DFT results

H-terminated Si(001)-(2×1), reaction Si3H8(g) + H* → Si2H5* + SiH4(g) (exchange with a surface group; the molecule's Si atom gives one of its own H atoms to the leaving group, and takes the surface's) at a surface Ge atom next to Si, surface supercell of 2.36 nm²; ωB97M-V//r²SCAN+rVV10 (remark: not checked against measurements); barrier height referenced to the adsorbed state: 1.83 eV; TS energy vs. separated reactants: 1.22 eV; reverse barrier from the adsorbed products: 2.13 eV; Ea,overall incl. desorption (largest energy increase from any state to a later one): 1.83 eV